{"formula": "SrAuP", "sg": "Immm", "case": "(100)-oriented surface, d_slab = 4.3 Å", "xc": "HSE", "calculated minimum direct energy gap [eV]": 1.263}